## aqueous-phase reaction between CH3C(O)OOH and SiH(OH)(GeH3)2 forming CH3COOH and SiH(OH)(GeH3)(OGeH3), undissociated molecules at 1 mol/L in pure water, no explicit solvent
LC-ωPBE-D3(BJ)/SMD//B3LYP-D4 results
remark: checked against only a few measurements
Gibbs energy of reaction at 25 °C: -453.6 kJ/mol

## wurtzite-type AlN with zinc substituted on 16.7% and titanium on 16.7% of the cation sites, (0001) film at -2% biaxial strain, one quasi-random Al32Zn8Ti8N48 cell
r²SCAN+rVV10 results
mean Bader charge of Al: 2.50 e
mean Bader charge of Zn: 1.10 e
mean Bader charge of Ti: 2.03 e
mean Bader charge of N: -2.19 e

## breakup of surface-bound CCHCHC into adsorbed CHCHC and a C adatom on the aluminum-terminated (110) face of gamma-phase TiAl
optB88-vdW//rev-vdW-DF2 results
remark: the same calculation in rev-vdW-DF2 missed its lab check
activation barrier from the adsorbed reactant: 1.46 eV

## amorphous InGaZnO4 generated with a cooling rate of 270 K/ps, Zn atom (bonded to 4 O; 3.38 Å from the defect) at an O vacancy holding one H (charge -1; as H on metal; the missing O was bonded to 2 In and 2 Ga; nearest metals Ga at 2.1 Å, In at 2.4 Å, Ga at 2.4 Å, In at 2.8 Å and In at 3.2 Å)
LAK on r²SCAN geometries results
remark: such values missed their lab check; a learned potential made the glass; it may ionize in a larger cell; metals trap two of the electrons, and in HSE06 such forms are almost never as stable as charge +1; includes a lasting rearrangement of the glass
quadrupole coupling C_Q of ⁶⁷Zn: 16.5 MHz

## formation of CH2N* and an adsorbed hydrogen atom from CH3N* on silicon-terminated C49-type TiSi2(021) (Miller indices for a < c < b)
r²SCAN+rVV10//rev-vdW-DF2 results
remark: not checked against measurements
reaction energy (each species adsorbed separately): 0.19 eV

## aqueous conversion of [MoO2(C4H5O6)(OH)(H2O)] (distorted octahedral, singlet, ligand bound by 1 alcohol OH and 1 carboxyl O, protonated at alcohol O, carboxyl O and coordinated alcohol O) to [MoO2(C4H5O6)(OH)(H2O)] (octahedral, singlet, ligand bound by 1 alcohol O and 1 carboxyl O, protonated at alcohol O and carboxyl O ×2), ligand, in any protonation state: L-tartrate
ωB97M-V/SMD//B3LYP-D4 with no outer waters results
remark: not checked against measurements
standard Gibbs energy change at 25 °C: 13.2 kJ/mol

## aqueous [Pt(OH)3(H2O)3]⁺, octahedral, singlet
B3LYP-D4/C-PCM with no outer waters results
bond length from Pt to hydroxide: 1.954 Å
bond length from Pt to water: 2.107 Å

## a-Al2O3 slab with 7.2 surface OH per nm², reaction O-H* + AlMe2(OiPr) → O-AlMe2* + iPrOH (AlMe2(OiPr) = isopropoxodimethylaluminium) at a full inhibitor layer of bis(dimethylamino)dimethylsilane (bound by SiMe2(NMe2)2 + H* → SiC4H12N* + C2H7N; 1.8 per nm²), 1.11 nm² cell
rev-vdW-DF2//r²SCAN+rVV10 results
remark: not checked against measurements; one patch of a glass that a learned potential made; the slab has a lower form
transition-state energy (relative to the separated reactants): -0.35 eV
activation barrier (from the adsorbed state): 1.33 eV
shift of the transition-state energy by the inhibitor (inhibited less uninhibited surface, each at its best site): 1.81 eV
reaction energy (from the separated reactants to the adsorbed products): -0.83 eV
reaction energy (from the separated reactants to the separated products): -0.49 eV